{"compound": "Mn3Co5", "space_group": "Pmm2", "system": "+3% biaxial strain in the (001) plane", "method": "r²SCAN", "net magnetic moment [μB/atom]": 2.23}